DFT results

Compound  Space group  Method  ρλ figure of merit along the worst transport axis [×10⁻¹⁶ Ω m²]
BiAgCa  P6<sub>3</sub>/mmc  r2SCAN+rVV10  822
Ga<sub>3</sub>Zn<sub>4</sub>AgY<sub>2</sub>  P-4m2  r2SCAN  18.4
Sr3Cu2Zn9  Immm  r2SCAN  21.5
LuLaO<sub>2</sub>  R-3m  r2SCAN  123
Pd5Pt5Al2  C2/m  r2SCAN  20.9
Sn<sub>2</sub>IrEu  Cmcm  r2SCAN  48.9
YPd4As2  P42/mnm  r2SCAN  25.0
Hf<sub>4</sub>N<sub>3</sub>  C2/m  r2SCAN  19.5